First-principles data

crystal	symmetry	system	method	remark	energy of formation [eV]
TiRh5As	P4/mmm	neutral As vacancy, 28-atom cell, from the pure elements	DFT (PBEsol)	-	4.06
CSnY₂	R-3m	neutral H interstitial, 28-atom cell, from the pure elements	DFT (PBEsol)	-	-0.43
K2Ca2PAs	P4mm	neutral Ca vacancy, 24-atom cell, from the pure elements	DFT (PBEsol)	-	4.22
Ti2NbSn	Fm-3m	neutral Nb vacancy, 32-atom cell, from the pure elements	r2SCAN-L	doubtful: it includes the strain energy of another functional's geometry	0.85
Mg3ZnIn	C2/m	neutral Mg vacancy (next to 3 In, 7 Mg and 3 Zn), 30-atom cell, from the pure elements	HSE06 hybrid DFT	doubtful: it includes the strain energy of another functional's geometry	0.68
ordered Sn₀.₂₅Ge₀.₇₅	C2	neutral Ge vacancy (site 3 of 5), 36-atom cell, Sn-rich	DFT (PBEsol)	doubtful: it relaxed to a cell whose proportions differ from the given one's by over 8%	1.84
BCoNSc	P4/nmm	neutral Co antisite on the Sc site, 32-atom cell, from the pure elements	DFT (PBEsol)	-	5.60
Ge₅TeY₈	I-4	neutral Te self-interstitial, 28-atom cell, from the pure elements	PET-OMat-S (machine-learned potential)	-	0.70